DFT results

## Pt8Zn4Si3Ge (Cm)
r²SCAN results
average bond length from Si to its 6 closest atoms: 2.432 angstrom
average bond length from Ge to its 6 closest atoms: 2.511 angstrom